Computed values

[r²SCAN+D3(BJ)] PdPtSe2S2 (C2/m): PtPdS4–PtPdSe4 mixing energy (C2/m endmembers as reference) = -0.152 meV/atom